Simulation summary

Crystal; Case; Functional; Remark; C_Q(⁶⁷Zn) [MHz]
amorphous InGaZnO4 of low density (4.75 g/cm³); "Zn atom (bonded to 3 O; 3.82 Å from the defect) at an O vacancy (charge +2; the missing O was bonded to 3 In and 1 Ga; nearest metals In at 2.0 Å, Ga at 2.2 Å, In at 2.4 Å, In at 2.8 Å and Zn at 3.5 Å)"; LAK on r2SCAN geometries; "such values missed their lab check; a learned potential made the glass"; -45.5